{"formula": "O12 Rh2 S3", "sg": "R-3", "xc": "r²SCAN", "remark": "without LO-TO splitting", "highest phonon wavenumber at q = 0 (without LO–TO splitting) [cm^-1]": 1206}
{"formula": "Rb₂C₆O₄Br₂·2H₂O", "sg": "P2₁/c", "case": "conduction-band electrons", "xc": "r2SCAN + spin-orbit coupling", "remark": "The undoped crystal's own electrons and holes change the coefficient by 10 μV/K or more up to 10¹⁸ per cm³ at 900 K, and the second set's often at heavier doping and lower temperature too. Those values hang on the gap, and on giving electrons and holes the same relaxation time. r2SCAN usually makes a gap too narrow. HSE06 gives these bands a gap of 2.29 eV; The electrons are so heavy that they may hop rather than move in bands, which the calculation assumes", "S (300 K, doping 1e+18 cm⁻³) [uV/K]": -745, "S (300 K, doping 1e+19 cm⁻³) [uV/K]": -547, "S (300 K, doping 1e+20 cm⁻³) [uV/K]": -347, "S (300 K, doping 1e+21 cm⁻³) [uV/K]": -140}